Compound, Space group, Case, Functional, Remark, Result
tetragonal Ti2CN, I4_1/amd, "Au-on-C substitution, atomically ordered alloy", r2SCAN, not checked against measurements, "Au impurity formation energy, referenced to bulk Au and diamond 6.11 eV"
hexagonal cobalt metal, P6_3/mmc, "S at a vacancy trap site, FM state, S 12-fold coordinated to Co, vacancy formation energy included, S chemical potential from S2(g)", r2SCAN on rescaled RPBE geometries, not checked against measurements; this functional tends to overestimate metals' moments, solution energy without ZPE correction -0.11 eV; E_sol incl. RPBE ZPE -0.12 eV
tetragonal Nb4N3, I4/mmm, "Zn-on-N substitution, most favorable crystallographically distinct site, rich conditions limited only by the pure elements or spontaneous vacancies, no other intermetallics or compounds included", r2SCAN, not checked against measurements, heat of solution of bulk zinc at the Nb-rich limit 3.87 eV; heat of solution of bulk zinc at the N-rich limit 6.04 eV
Pt_i in a-SiCN:H ([H] = 39 at.%), -, "total cell charge 0, mean over cells of the lowest-energy site", DD-PBE0 on r2SCAN geometries, not checked against measurements; the glass is a bond-switching model, solution energy relative to an isolated Pt atom -4.30 eV